Computed values

formula	case	theory	remark	E_seg,min (bulk interstitial reference in NiSi2, negative = bound) [eV]
O interstitial at the coincidence-site interface between NiSi2(111) (Si-terminated) and TiN(111) (N-terminated)	one solute atom per 0.88 nm², with TiN strained -2.8% and -2.8% to fit a 7:12 surface-cell match at 10.9° rotation	DFT-r2SCAN	not checked against measurements; an idealized interface, with no sites tried inside the TiN	-1.76